Calculated properties

Compound & Symmetry & Case & Functional & Result \\
\hline
F1 N2 Nb2 O1 & I4/mmm, No. 139 & - & r2SCAN & volume 11.9 Å³/atom \\
TiTaRe2 & R-3m & (11-26) surface & PBEsol & surface energy 3.68 J/m2 \\
Co1 Fe3 Hf2 & P6$_3$/mmc, No. 194 & - & r2SCAN & shear modulus 81 GPa; Young's modulus 207 GPa \\
Mo1 O6 Ta2(001) slab & P4$_2$/mnm, No. 136 & - & r2SCAN & surface energy 1.58 J/m2 \\
NaAlGe5 & P1 & - & r²SCAN+rVV10 & formation energy -0.05 eV/atom \\
In1 Se1 Sn2 Te2(101) slab & Imm2, No. 44 & - & r2SCAN & surface energy 0.15 J/m2 \\
Al3 Mn2 & P4$_1$32, No. 213 & - & r2SCAN & largest atomic moment 2.67 μB; magnetisation 0.00 T; size of the spin polarisation at Fermi level 0.00 %; lead of parallel spins over the best other order -131 meV per magnetic atom \\
C2 Mn1 O6 Sr1 & P$\bar{3}$1c, No. 163 & - & r²SCAN+U & lowest optical vibration 74 cm⁻¹ \\
hexagonal Laves phase VBe$_2$ & - & - & r2SCAN & bulk modulus 155 GPa \\
Mo1 N1 W1 & P$\bar{4}$2$_1$m, No. 113 & - & PBEsol & volume 11.8 Å³/atom \\
Ag2 Ga1 O12 Te2 Y1 Zn2 & I4$_1$/acd, No. 142 & temperature: 300 & r2SCAN & lattice thermal conductivity in its best direction at 300 K by the Boltzmann equation in r2SCAN 2.25 W/(m K); mean lattice thermal conductivity with one isotope of each element at 300 K by the Boltzmann equation in r2SCAN 2.10 W/(m K); share of the heat-carrying phonons' scattering that is by four-phonon collisions at 300 K by the Boltzmann equation in r2SCAN 8.3 %; free path beyond which half of the heat is carried at 300 K by the Boltzmann equation in r2SCAN 53.7 nm; lattice thermal conductivity along a at 300 K by the Boltzmann equation in r2SCAN 2.25 W/(m K); lattice thermal conductivity along b at 300 K by the Boltzmann equation in r2SCAN 2.25 W/(m K) \\
F24 Ge4 Hg9 Lu2 & P$\bar{1}$, No. 2 & - & r²SCAN+D4 & bulk modulus 31 GPa \\